{"compound": "amorphous In-Zn-O with In:Zn = 1:2", "system": "Zn atom (bonded to 4 O; 3.33 Å from the defect) at an O vacancy (charge +2; the missing O was bonded to 2 In and 2 Zn; nearest metals In at 2.4 Å, In at 2.4 Å, Zn at 2.5 Å, Zn at 2.5 Å and Zn at 2.8 Å)", "method": "DFT-r2SCAN", "remark": "such values missed their lab check; a learned potential made the glass; includes a lasting rearrangement of the glass", "quadrupole coupling C_Q of ⁶⁷Zn [MHz]": 15.7, "field-gradient asymmetry η": 0.40}
{"compound": "amorphous Ga-Zn-O with Ga:Zn = 1:1", "system": "Zn atom (bonded to 4 O; 2.23 Å from the defect) at an O vacancy (charge +2; the missing O was bonded to 2 Ga and 2 Zn; nearest metals Ga at 1.9 Å, Zn at 2.2 Å, Zn at 2.3 Å, Ga at 3.3 Å and Zn at 3.6 Å)", "method": "HSE06 on r2SCAN geometries", "remark": "such values missed their lab check; a learned potential made the glass; includes a lasting rearrangement of the glass", "quadrupole coupling C_Q of ⁶⁷Zn [MHz]": 41.6}
{"compound": "amorphous Ga-Zn-O with Ga:Zn = 1:5", "system": "Zn atom (bonded to 3 O and 1 H; to 4 O without the defect; 1.86 Å from the defect) at an O vacancy holding two H (charge +2; as one H on metal and a hydroxyl; the missing O was bonded to 1 Ga and 3 Zn; nearest metals Ga at 1.8 Å, Zn at 1.9 Å, Zn at 2.5 Å, Ga at 3.2 Å and Zn at 3.2 Å)", "method": "LAK on r2SCAN geometries", "remark": "such values missed their lab check; a learned potential made the glass", "quadrupole coupling C_Q of ⁶⁷Zn [MHz]": -35.6}
{"compound": "amorphous In-Zn-O with In:Zn = 1:5", "system": "Zn atom (bonded to 4 O at 1.96 to 2.19 Å), defect-free, quenched sample 6", "method": "DFT-r2SCAN", "remark": "such values missed their lab check; a learned potential made the glass", "quadrupole coupling C_Q of ⁶⁷Zn [MHz]": -14.6, "field-gradient asymmetry η": 0.75}
{"compound": "amorphous Ga-Zn-O with Ga:Zn = 1:2", "system": "Zn atom (bonded to 4 O; to 5 O without the defect; 2.28 Å from the defect) at an O vacancy (charge +2; the missing O was bonded to 1 Ga and 3 Zn; nearest metals Zn at 2.1 Å, Zn at 2.3 Å, Zn at 2.5 Å, Ga at 3.1 Å and Zn at 3.3 Å)", "method": "LAK on r2SCAN geometries", "remark": "such values missed their lab check; a learned potential made the glass; includes a lasting rearrangement of the glass", "quadrupole coupling C_Q of ⁶⁷Zn [MHz]": 18.6}
{"compound": "amorphous multicomponent oxide with In, Ga and Zn cations in a mole ratio of 2:1:3", "system": "Zn atom (neighbours O at 1.87, 1.94, 1.97 and 2.03 Å; nearest metal Zn at 2.77 Å; 3.44 Å from the defect) at an O vacancy (charge +2; the missing O was bonded to 1 In and 3 Zn; nearest metals Zn at 1.9 Å, Zn at 2.1 Å, In at 2.5 Å, Zn at 2.6 Å and Zn at 3.1 Å)", "method": "DFT-r2SCAN", "remark": "such values missed their lab check; a learned potential made the glass", "quadrupole coupling C_Q of ⁶⁷Zn [MHz]": -16.9, "field-gradient asymmetry η": 0.33}
{"compound": "amorphous In-Ga-Zn oxide (In:Ga:Zn = 1:3:6)", "system": "Zn atom (bonded to 4 O; to 5 O without the defect; 2.47 Å from the defect) at an O vacancy holding one H (charge +1; as H on metal; the missing O was bonded to 3 In and 1 Zn; nearest metals In at 2.2 Å, In at 2.5 Å, Zn at 2.5 Å, In at 2.5 Å and In at 3.0 Å)", "method": "LAK on r2SCAN geometries", "remark": "such values missed their lab check; a learned potential made the glass", "quadrupole coupling C_Q of ⁶⁷Zn [MHz]": 21.4}
{"compound": "amorphous multicomponent oxide with In, Ga and Zn cations in a mole ratio of 1:2:1", "system": "Zn atom (bonded to 4 O; 2.97 Å from the defect) at an O vacancy holding one H (charge -1; as H on metal; the missing O was bonded to 1 In and 2 Ga; nearest metals Ga at 1.9 Å, Ga at 1.9 Å, Zn at 3.0 Å, Ga at 3.1 Å and Ga at 3.2 Å)", "method": "DFT-r2SCAN", "remark": "such values missed their lab check; a learned potential made the glass; it may ionize in a larger cell; metals trap two of the electrons, and in HSE06 such forms are almost never as stable as charge +1; includes a lasting rearrangement of the glass", "quadrupole coupling C_Q of ⁶⁷Zn [MHz]": -27.5, "field-gradient asymmetry η": 0.75}
{"compound": "amorphous Ga-Zn-O with Ga:Zn = 2:1", "system": "Zn atom (bonded to 4 O; 3.78 Å from the defect) at interstitial H (charge -1; as H on metal; nearest metals Ga at 1.6 Å, Ga at 3.3 Å, Ga at 3.4 Å, Ga at 3.5 Å and Ga at 3.5 Å)", "method": "DFT-r2SCAN", "remark": "such values missed their lab check; a learned potential made the glass; usually not the lowest form at this charge", "quadrupole coupling C_Q of ⁶⁷Zn [MHz]": 31.1, "field-gradient asymmetry η": 0.43}
{"compound": "amorphous multicomponent oxide with In, Ga and Zn cations in a mole ratio of 1:1:4", "system": "Zn atom (neighbours O at 1.92, 1.93, 1.97 and 1.99 Å; nearest metal Zn at 2.90 Å; 2.46 Å from the defect) at interstitial H (charge +1; as a hydroxyl; nearest metals Zn at 2.4 Å, Zn at 2.5 Å, Zn at 2.5 Å, Zn at 2.7 Å and In at 3.2 Å)", "method": "LAK on r2SCAN geometries", "remark": "such values missed their lab check; a learned potential made the glass", "quadrupole coupling C_Q of ⁶⁷Zn [MHz]": 15.3, "field-gradient asymmetry η": 0.79}
{"compound": "amorphous In-Zn oxide (In:Zn = 1:3)", "system": "Zn atom (with a share of the trapped electrons; neighbours O at 1.94 and 2.10 Å; H at 1.89 Å; nearest metal Zn at 2.47 Å; 1.53 Å from the defect) at an O vacancy holding one H (charge -1; as H on metal; the missing O was bonded to 1 In and 3 Zn; nearest metals Zn at 1.5 Å, Zn at 1.9 Å, In at 2.2 Å, Zn at 2.7 Å and Zn at 2.9 Å)", "method": "LAK on r2SCAN geometries", "remark": "such values missed their lab check; a learned potential made the glass; it may ionize in a larger cell; metals trap two of the electrons, and in HSE06 such forms are almost never as stable as charge +1", "quadrupole coupling C_Q of ⁶⁷Zn [MHz]": -25.5, "field-gradient asymmetry η": 0.60}